First-principles data

Calculations on an O atom (bonded to 2 Ga and 1 Zn; 3.60 Å from the defect) at interstitial H (charge +1; as a hydroxyl; nearest metals Ga at 2.3 Å, In at 2.5 Å, In at 2.5 Å, Ga at 2.6 Å and Ga at 2.8 Å) in amorphous In-Ga-Zn-O (In:Ga:Zn = 1:4:1) with r2SCAN (remark: not checked against measurements; a learned potential made the glass; without the cell's charged background, about 0.2 eV higher per unit of positive charge; with the core hole its sign may differ) yield an initial-state O 1s binding-energy shift (relative to its element's mean in the defect-free film) of 0.17 eV and an initial-state O 1s binding-energy shift (relative to the same atom without the defect) of 0.09 eV.